formula, system, method, remark, quadrupole coupling C_Q of ⁷¹Ga [MHz]
non-crystalline InGaZnO4, "Ga atom (bonded to 4 O; 3.39 Å from the defect) at an O vacancy (charge +2; the missing O was bonded to 1 Ga and 2 Zn; nearest metals Zn at 1.9 Å, Ga at 2.1 Å, Zn at 2.6 Å, Zn at 2.8 Å and Zn at 3.3 Å)", LAK on r2SCAN geometries, "such values missed their lab check; a learned potential made the glass; the sign means little, as η is near 1", -28.7